Computed values

| Formula | Symmetry | System | Method | Remark | Result |
|---|---|---|---|---|---|
| CoSi2 | Fm-3m | Sb on Co's site | RPBE | not checked against measurements | formation energy relative to the most stable Sb site in the extreme Co-rich limit, where a native defect has zero formation energy 1.74 eV; formation energy relative to the most stable Sb site in the extreme Si-rich limit, where a native defect has zero formation energy 0.38 eV; formation energy relative to the most stable Sb site, at the midpoint of the chemical potential range 1.06 eV |
| rutile SnO2 | P42/mnm | Al on Sn's site next to a vacancy of O, charge +2, spin 1/2, about Cs symmetry, nucleus: O with 1 Al at 2.03 Å and 2 Sn at 2.24 to 2.26 Å, with the most spin | DD-PBE0 on HSE06 geometries | - | ¹⁷O isotropic hyperfine coupling constant -53.5 MHz; ¹⁷O axial hyperfine parameter b with A∥ = a + 2b -128 MHz; quadrupolar coupling constant χ of oxygen-17 -12.6 MHz; spin-up minus spin-down electron count in the atom's Voronoi cell 0.868 electrons |
| h-BN-like GaN with 16.7% La substitution on the cation sublattice, layers constrained to be planar | - | clamped to the wurtzite phase's (0001) plane at -1% biaxial strain, one quasi-random Ga40La8N48 cell | DFT (LDA) | not checked against measurements | a-axis lattice constant 3.252 Å; c lattice parameter 5.603 Å |
| Al(CH$_{3}$)$_{3}$* → Al(CH$_{3}$)$_{2}$* + CH$_{3}$* on Al/Ir-terminated IrAl(110) | - | - | r²SCAN+rVV10//rev-vdW-DF2 | the same calculation in rev-vdW-DF2 missed its lab check; the path may not begin at the reactant's pose; no saddle was found on the path | apparent barrier along the proposed path, referenced to the gas-phase reactant -2.07 eV |
| wurtzite AlN(0001) thin film sandwiched between TiN(110) electrodes under short-circuit conditions | - | 8 cation planes thick, rock-salt TiN strained to fit the film, abrupt single-domain model | RPBE on r²SCAN+rVV10 geometries | the same calculation in r2SCAN+rVV10 missed its lab check; the electrode is strained by up to 6.0%; includes any change in the interface's bonding | change in the interfacial barrier E$_{C}$ − E$_{F}$ on ferroelectric switching (P away from minus toward the electrode) 1.38 eV |
| gaseous CoO⁻ | - | anion of: cobalt monoxide | ωB97M-V//ωB97X-D3(BJ) | a ground state's spin is unsure | ground-state multiplicity 5 |
| solid Ti(C11H21Si2)(C5H4SiMe3)Cl2 (C11H21Si2 has SMILES C[Si](C)(C)c1cc[c-]([Si](C)(C)C)c1, C5H4SiMe3 has SMILES C[Si](C)(C)c1cc[cH-]c1) | - | molecular crystal, space group P21/c, 4 formula units per primitive cell | PBE0-D4//rev-vdW-DF2 | the same calculation in rev-vdW-DF2 missed its lab check on differences between like compounds | sublimation energy excluding zero-point and thermal contributions 135.3 kJ/mol; enthalpy of sublimation at 298 K, estimated as the static sublimation energy minus 2RT 130.3 kJ/mol; D4 dispersion contribution to the static sublimation energy 143.0 kJ/mol |
| regular silicon-oxygen bond near the interface of amorphous ZrO$_{2}$ on amorphous SiO$_{2}$ | - | 1.4 Å into the amorphous SiO2 from interface 1, total charge 0, reaction: Si-O + H2 → Si-H + H-O | RPBE | one path at one site in one model; not checked against measurements | E$_{IS}$ − E(site⁰) − E(H$_{2}$, gas) 0.28 eV; saddle-point energy relative to the neutral site and H$_{2}$ at infinite separation 4.15 eV |
| solid W(iPr-guan)(C3H7N)Cl3 (C3H7N has SMILES CC(C)[N-2]) | - | molecular crystal, space group P-1, 2 formula units per primitive cell, an ordered model of a disordered crystal | PBE0-D4//rev-vdW-DF2 | the same calculation in rev-vdW-DF2 missed its lab check on differences between like compounds | sublimation energy excluding zero-point and thermal contributions 123.6 kJ/mol; enthalpy of sublimation at 298 K, estimated as the static sublimation energy minus 2RT 118.6 kJ/mol; D4 dispersion contribution to the static sublimation energy 117.4 kJ/mol |
| amorphous In-Ga-O with In:Ga = 1:2 | - | Ga atom (neighbours O at 1.85, 1.86, 1.87 and 1.87 Å; nearest metal Ga at 3.03 Å; 3.97 Å from the defect) at an O vacancy (charge +1; the missing O was bonded to 4 Ga; nearest metals Ga at 1.9 Å, Ga at 2.3 Å, Ga at 2.3 Å, Ga at 2.4 Å and Ga at 3.2 Å) | LAK on r²SCAN geometries | a learned potential made the glass; this form is never the stable one in HSE06 | spin-up minus spin-down s-electron count in the atomic PAW sphere 0.002 electrons; p-orbital spin population in the atom's PAW sphere 0.003 electrons; d-projected spin population within the atomic PAW sphere 0.001 electrons |
| bare (110) face of RuAl | - | surface Al atom (bonded to 6 Ru and 4 Al, and to F and C of the adsorbate; level with the adsorbate-free surface's top heavy atom) beside reacted hexafluorobutadiene (split into 3 × F (on Al and Ru) and C4F3 (on Al and Ru)), coverage 1.00 per nm² | RPBE ΔSCF on r²SCAN+rVV10 geometries | its lab check passed, but had no case like this; its calibration, in a metal, may not carry over; other products may be lower | Al 2p3/2 core-electron binding energy (CEBE) from E$_{F}$ on a scale anchored to one measured line 72.85 eV |
| α-AlF$_{3}$(01$\bar{1}$2) with an added AlF$_{3}$ monomer | - | ligand transfer F* + SiCl4 → Cl* + SiFCl3, which hands Cl to the added Al atom (originally bonded to 5 F), 1.92 nm² cell | r²SCAN+rVV10 | this method missed its lab check on barriers; a higher saddle may lie on the way; the barrier may be largely the molecule's release from another site; the product has a lower form | maximum energy climb along the path through desorption, from any state to a later one 1.43 eV |
| amorphous indium gallium zinc oxide with an atomic ratio of In:Ga:Zn = 1:4:1 | - | Zn atom (bonded to 5 O; 3.14 Å from the defect) at an O vacancy holding one H (charge +1; as H on metal; the missing O was bonded to 3 Ga; nearest metals Ga at 1.8 Å, Ga at 2.0 Å, Ga at 2.2 Å, Ga at 3.1 Å and Zn at 3.1 Å) | DFT (r2SCAN) | not checked against measurements; a learned potential made the glass; without the cell's charged background, about 0.2 eV higher per unit of positive charge; with the core hole its sign may differ | initial-state Zn 1s core-level binding energy shift relative to the Zn average in the defect-free film 0.13 eV; initial-state Zn 1s core-level binding energy shift relative to the same atom in the defect-free structure 0.06 eV |
| bare NiAl(110) | - | N atom (bonded to 2 C and Si) of intact adsorbed SiH(NMe2)3, coverage 1.08 per nm² | r²SCAN on r²SCAN+rVV10 geometries | at best metastable, as a reacted form is lower | ground-state QTAIM charge of N -1.56 e |
| MoO$_{2}$F on the (110) surface of molybdenum precovered with 10.7 oxygen atoms per nm² | - | 1.12 nm² cell | rev-vdW-DF2 | the layer rearranges into a higher form than its reference, and a lower one may exist; the layer has a lower arrangement that the search missed | sum of net atomic Bader charges over the adsorbate -1.15 e; change in work function due to adsorption 0.23 eV; top harmonic vibrational frequency of the adsorbed species 681 1/cm |
| amorphous indium gallium zinc oxide with an atomic ratio of In:Ga:Zn = 4:2:3 | - | Zn atom (neighbours O at 1.87, 1.93 and 1.96 Å; nearest metal Zn at 2.85 Å; 2.19 Å from the defect) at an O vacancy (charge +1; the missing O was bonded to 1 In, 1 Ga and 2 Zn; nearest metals Ga at 1.9 Å, Zn at 2.2 Å, Zn at 2.2 Å, In at 2.9 Å and Ga at 3.2 Å) | DFT (r2SCAN) | not checked against measurements; a learned potential made the glass; the isotropic part lacks core polarization; this form is never the stable one in HSE06 | a$_{iso}$(⁶⁷Zn) 14.0 MHz; ⁶⁷Zn HFC tensor principal value of least magnitude 7.7 MHz; intermediate-magnitude ⁶⁷Zn A-tensor principal component 11.7 MHz; largest-magnitude principal component of the zinc-67 hyperfine interaction 22.7 MHz |